[HSE06 hybrid DFT] SnSi2O6(1 0 0) surface (C2/c, #15), O termination above Sn, from the bulk band edges: IP = 9.44 eV
[HSE06 hybrid DFT] Ba4Si3Br2 (P21/c), (100) surface, ending in Br over Br and Ba, from the bulk band edges: IP = 3.96 eV
[HSE06 hybrid DFT] MnPt3O6(1 0 0) surface (Cmmm, #65), a half-occupied layer of O termination above a half-occupied layer of Pt, a half-occupied layer of O and MnPtO2, from the bulk band edges: IP = 6.31 eV
[HSE06 hybrid DFT] K2PbNi(NO2)6(1 1 0) surface (Fm-3, #202), O termination above 2 O, 2 N, O and 2 O, from the bulk band edges: IP = 7.60 eV
[r2SCAN meta-GGA] fergusonite NdNbO4(1 1 -1) surface, O termination above Nd, from the bulk band edges (remark: 4f levels left out): IP = 5.61 eV
[r²SCAN+rVV10] In4As3P (Pmm2), (100) surface, ending in In2As2 over In2AsP, from the bulk band edges: IP = 5.15 eV
[r2SCAN meta-GGA] tetragonal LaVO4(1 0 1) surface, La termination above 2 O, from the bulk band edges: IP = 5.56 eV
[HSE06 hybrid DFT] Sr3NiPtO6(10-11) surface (R-3c, #167), O termination above SrNi, from the bulk band edges: IP = 4.95 eV
[HSE06 hybrid DFT] Al2SbAs(1 0 1) surface (I-42d, #122), a half-occupied layer of Al termination above As, from the bulk band edges: IP = 6.04 eV
[r2SCAN meta-GGA] half-Heusler ScNiSb (F-43m), (100) surface, ending in ScSb over Ni, from the bulk band edges: IP = 3.71 eV
[r2SCAN meta-GGA] Gd2Si2O7(1 0 0) surface (Pnma, #62), Si termination above 2 O, from the bulk band edges: IP = 6.85 eV
[r2SCAN meta-GGA] Li4TeO5(-1 2 1) surface (P-1, #2), 0.5 O (out of Li4TeO5) termination above Li4TeO4.5 (out of Li4TeO5) and Li4TeO5, from the bulk band edges: IP = 7.65 eV